According to DFT (PBEsol), CuSb₂Yb (P4/nmm) has a λ × mean-squared phonon energy of 35 meV² and a logarithmically averaged phonon energy ħω_log of 8.7 meV. According to DFT (PBEsol), Ti2AlSb3 (P-4m2) has a λ × mean-squared phonon energy of 128 meV² and a logarithmically averaged phonon energy ħω_log of 17.2 meV. At the DFT (PBEsol) level, LaIr2B2C (I4/mmm) shows a λ × mean-squared phonon energy of 548 meV² and a logarithmically averaged phonon energy ħω_log of 21.7 meV. According to DFT (PBEsol), GeS₃Y₄ (R3̄m) has a λ × mean-squared phonon energy of 142 meV², a logarithmically averaged phonon energy ħω_log of 17.3 meV and a μ₀H_c(0 K) of 0 mT. At the DFT (PBEsol) level, H₂Na₂Pd (I4/mmm) shows a λ × mean-squared phonon energy of 525 meV² and a logarithmically averaged phonon energy ħω_log of 29.3 meV. According to DFT (PBEsol), Pd5AlI2 (I4/mmm) has a λ × mean-squared phonon energy of 30 meV² and a logarithmically averaged phonon energy ħω_log of 9.3 meV. According to DFT (PBEsol), AsORuY (P4/nmm) has a λ × mean-squared phonon energy of 85 meV² and a logarithmically averaged phonon energy ħω_log of 15.0 meV. At the DFT (PBEsol) level, HfGe2 (Cmcm) shows a λ × mean-squared phonon energy of 124 meV² and a logarithmically averaged phonon energy ħω_log of 16.1 meV. At the DFT (PBEsol) level, BaPd2P4 (I4/mmm) shows a λ × mean-squared phonon energy of 233 meV² and a logarithmically averaged phonon energy ħω_log of 16.0 meV. At the DFT (PBEsol) level, Ga₂ILa₂ (P6₃/mmc) shows a λ × mean-squared phonon energy of 42 meV² and a logarithmically averaged phonon energy ħω_log of 11.0 meV. At the DFT (PBEsol) level, pyrite-type P₂Si shows a λ × mean-squared phonon energy of 241 meV² and a logarithmically averaged phonon energy ħω_log of 30.9 meV. According to DFT (PBEsol), BaO₃Ta (Pm3̄m) has a λ × mean-squared phonon energy of 435 meV² and a logarithmically averaged phonon energy ħω_log of 32.2 meV. At the DFT (PBEsol) level, Al₃Zr₂ (Fdd2) shows a λ × mean-squared phonon energy of 177 meV² and a logarithmically averaged phonon energy ħω_log of 18.8 meV. According to DFT (PBEsol), L12 Cu₃Pd (Pm3̄m) has a λ × mean-squared phonon energy of 47 meV² and a logarithmically averaged phonon energy ħω_log of 16.6 meV. At the DFT (PBEsol) level, BaOs₂P₂ (I4/mmm) shows a λ × mean-squared phonon energy of 144 meV² and a logarithmically averaged phonon energy ħω_log of 14.1 meV.